Simulation summary

L21 AlTaFe2; DFT-PBEsol; bulk modulus 240 GPa
TiTaSi2 [P-6m2]; PET-OMAD-S (machine-learned potential); bulk modulus 162 GPa
rutile-type ZnF2; DFT-PBE; bulk modulus 92 GPa; vs experiment: bulk modulus 105.2 GPa (adiabatic)
Ba2TiMnO6 [Fm-3m]; SevenNet-l3i5 (machine-learned potential) (remark: not the ground state); bulk modulus 147 GPa
TaSiC2 [P-4m2]; PET-OMat-S (machine-learned potential); bulk modulus 189 GPa
wurtzite CdTe; Stillinger-Weber (force field); bulk modulus 43 GPa; vs experiment: CdTe (cubic ZnS type, F-43m): bulk modulus 42 GPa (mean cation polyhedral modulus, equals crystal's by symmetry)
Al2SeS [R3m]; optB88-vdW; bulk modulus 31 GPa
cubic Li3Bi; DFT-PBE; bulk modulus 29 GPa
HfSe2 [I-42d]; PET-OMat-S (machine-learned potential); bulk modulus 7 GPa
AlB6N4As3 [Cm]; PET-MAD-S 1.6 (machine-learned potential) (remark: doubtful: it relaxed to a cell whose proportions differ from the given one's by over 8%); bulk modulus 112 GPa
LuScTi2O7 [C2/c]; SevenNet-l3i5 (machine-learned potential); bulk modulus 132 GPa
Hg2SeTe [R3m]; DFT-PBEsol; bulk modulus 46 GPa